At the r2SCAN molecular dynamics level, one impact of a neutral 50 eV Ar atom on Cl-terminated Si(100)-(2×1) (one Cl per dimer atom) (incident along the normal, on a line that passes 0.51 Å from Cl 1.9 Å above the top and 0.27 Å from Si at the top, slab at 0 K, depths below the host's highest atom, negative above it) (remark: one trajectory, not a mean) shows a depth of the incident particle at 37.6 fs of -2.22 Å, a depth of the incident particle at 62.5 fs of -1.67 Å, a depth of the incident particle at 142.2 fs of -1.64 Å, a depth of the incident particle at 208.2 fs of -3.15 Å and a depth of the incident particle at 250.2 fs of -4.25 Å.
According to transition-state theory with Eckart tunneling on PW6B95-D3(BJ)//ωB97X-D3(BJ), ZnCl2 + SiH2Cl2 → Zn(SiHCl2)Cl + HCl (silylation, gas phase) (remark: not checked against measurements) has a common logarithm of the high-pressure limiting rate coefficient in cm³ molecule⁻¹ s⁻¹ at 100 °C of -35.6, a common logarithm of the high-pressure limiting rate coefficient in cm³ molecule⁻¹ s⁻¹ at 200 °C of -30.9, a common logarithm of the high-pressure limiting rate coefficient in cm³ molecule⁻¹ s⁻¹ at 300 °C of -27.7 and a common logarithm of the high-pressure limiting rate coefficient in cm³ molecule⁻¹ s⁻¹ at 400 °C of -25.5.
According to r2SCAN-D4//ωB97X-D3(BJ), the gas-phase dissociative electron attachment e⁻ + HfCpF → HfCp⁻ + F (remark: not checked against measurements) has a thermochemical reaction threshold ΔE(0 K) of 6.49 eV.
According to B2GP-PLYP-D3(BJ)//ωB97X-D3(BJ), the gas-phase dissociative ionization e⁻ + ZrCl2(OEt) → ZrCl2 + OEt⁺ (rearranged) + 2 e⁻ (remark: not checked against measurements) has a thermochemical reaction threshold ΔE(0 K) of 11.66 eV.
At the ωB97M-V//ωB97X-D3(BJ) level, the IrCl(NH2) + Cl⁻ channel of DEA to gaseous IrCl2(NH2) (remark: not checked against measurements; includes a large, rough spin-orbit shift; a ground state's spin is unsure) shows a thermochemical reaction threshold ΔE(0 K) of -0.50 eV.
At the RPBE level, Al replacing Pt in PtSi (Pnma, No. 62) (remark: not checked against measurements; the crystal distorts easily, so it may depend on the cell) shows a formation energy above that of the most favorable Al site, at the Pt-rich extreme where the formation energy of a native defect falls to zero of 2.30 eV, a formation energy above that of the most favorable Al site, at the Si-rich extreme where the formation energy of a native defect falls to zero of 1.15 eV and a formation energy above that of the most favorable Al site, for chemical potentials at the middle of their allowed range of 1.73 eV.
According to DD-RSH-CAM, In on Zr's site in HfZrO4 (Cmmm) (remark: a lower state may be missing; this method missed its lab check on levels) has a luminescence band width at 300 K for capture of an electron by the defect with charge 0 of 0.76 eV.
At the r2SCAN with semicore states level, an O atom (bonded to 1 In, 1 Ga and 1 Zn at 1.82 to 2.25 Å) in amorphous InGaZnO4 (defect-free, quenched sample 5) (remark: such values missed their lab check; a learned potential made the glass) shows a nuclear quadrupole coupling constant C_Q of ¹⁷O of 4.14 MHz.
According to HSE06 on r2SCAN+rVV10 geometries, a 5-layer stack of BN in Ab Bc Cb Bc Ab stacking (stacking sequence read from the bottom up, capital letters denote anions) (remark: not checked against measurements) has a theoretical energy band gap of 5.44 eV.
According to rev-vdW-DF2, the elementary step *SiCl3OC(CH3)(CHC(CH3)(O)) → *acac + *SiCl3 over Si-terminated RhSi(011) (MnP-type cell with b < a < c) (acac: acetylacetonate) (remark: this method missed its lab check; a lower, chelated state may have been missed) has an activation energy from the adsorbed reactant of 1.62 eV.
According to HSE06, Sb replacing N in wurtzite GaN (P6_3mc, No. 186) (lowest-energy structure taken separately for each charge) (remark: the spin is unsure; it may have changed its form; not checked against measurements) has a change in defect formation energy at +2% biaxial strain in the (001) plane for charge state +2, with the Fermi level at the VBM of -794 meV.
According to rev-vdW-DF2, the reaction C2H4* → 2 CH2* on Al-terminated γ-TiAl(110) (remark: not checked against measurements) has an energy change of the surface reaction, each species adsorbed on its own of -1.06 eV.
At the r2SCAN-D4//ωB97X-D3(BJ) level, the gas-phase dissociation InCl(OtBu) → InCl + OtBu (remark: not checked against measurements) shows a bond dissociation energy (BDE) at 0 K of 1.24 eV.
At the ωB97X-D3(BJ) level, gaseous MoOBr4⁺ (doublet, rearranged, cation of: tetrabromooxomolybdenum) shows a lowest Hirshfeld spin population among the bromine atoms of 0.00 and a highest bromine atomic spin population (Hirshfeld) of 0.49.
At the HSE06 ΔSCF on r2SCAN geometries level, a Ga atom (neighbours O at 1.87, 1.87, 1.98 and 2.12 Å; H at 1.73 Å; nearest metal Zn at 3.02 Å; 1.63 Å from the defect) at an O vacancy holding two H (charge +2; as one H on metal and a hydroxyl; the missing O was bonded to 3 Ga; nearest metals Ga at 1.6 Å, Ga at 2.0 Å, Ga at 2.3 Å, Zn at 3.1 Å and Ga at 3.2 Å) in amorphous Ga-Zn oxide (Ga:Zn = 2:1) (remark: not checked against measurements; a learned potential made the glass; without the cell's charged background, about 0.2 eV higher per unit of positive charge) shows a ΔBE(Ga 2p) relative to the Ga mean in the defect-free film of 0.78 eV.
According to rev-vdW-DF2//r2SCAN+rVV10, the reaction O-SiMe2(NMe2)* + MeOH → O-SiMe2(OMe)* + HNMe2 (co-reactant's ligand exchange; following O-H* + SiMe2(NMe2)2 → O-SiMe2(NMe2)* + HNMe2; the grafted Si is bonded to one O of the surface) on α-cristobalite SiO2(101) with 4.9 single Si-OH groups per nm² (lateral cell area of 1.63 nm²) (remark: not checked against measurements; the by-product is still bonded) has a pre-desorption reaction energy, from separated reactants to adsorbed products of 0.41 eV.